r2SCAN+rVV10 gives TlSe-type In0.5Ga0.5Se a formation energy of -0.58 eV/atom.

r2SCAN predicts that NaAgSi (space group F-43m, #216) has a formation energy of 0.35 eV/atom.

r2SCAN gives ordered Ba1.5Sr0.5As (space group P-3m1, #164) a formation energy of -1.08 eV/atom.

r2SCAN predicts that BN (boron nitride) (space group P6_3/mmc, #194) has a formation energy of -1.38 eV/atom. When it is measured, the formation enthalpy is -59.97 kcal/mol (hexagonal, 298 K, fluorine combustion calorimetry).

r2SCAN+U predicts that bixbyite-type chromia has a formation energy of -2.31 eV/atom. Experiment gives Cr2O3 (R-3c) a formation enthalpy of -2.3624 eV/atom (298 K).

r2SCAN gives Mg2CdIn (space group Fm-3m, #225) a formation energy of -0.10 eV/atom.

r2SCAN+D4 gives SbNTeO7 (space group C2) a formation energy of -0.87 eV/atom.

r2SCAN gives perovskite barium stannate a formation energy of -2.46 eV/atom.